| formula | symmetry | system | theory | remark | transition level above valence band (0/-1) [eV] | pressure coefficient of the transition level's height above the valence band (0/-1) [meV/GPa] | pressure coefficient of the transition level's depth below the conduction band (0/-1) [meV/GPa] |
|---|---|---|---|---|---|---|---|
| MgO (magnesium oxide) | Fm-3m | Li-Na pair (Li_{Mg}–Na_{Mg}), lowest-energy configuration for each charge state | HSEsol | not checked against measurements | 0.54 | 0 | 64 |